At the HSE06 level, a Mo dopant on a Zr site in ferroelectric orthorhombic zirconia shows a (-/2-) level relative to the valence band maximum of 5.09 eV, a (-/2-) level's depth below the conduction band minimum of 0.42 eV, a (2-/3-) level relative to the valence band maximum of 5.22 eV, a (2-/3-) level's depth below the conduction band minimum of 0.29 eV, a (3-/4-) level relative to the valence band maximum of 5.24 eV and a (3-/4-) level's depth below the conduction band minimum of 0.26 eV. At the HSE06 level, the (11-2) surface of BaHf(PO4)2 [C2/m] (ending in O over O, O and PO, from the bulk band edges) shows an E_vac − E_VBM of 8.73 eV. At the r²SCAN+U level, the (001) surface plane of orthorhombic K2NaMnO4 [Fddd] (top layer K, then Na, from the bulk band edges) shows an EA of 1.16 eV. According to r2SCAN, the (10-10) surface plane of hexagonal Ti5Ga3 [P6_3/mcm] (top layer Ga, then Ti) has a work function of 4.85 eV.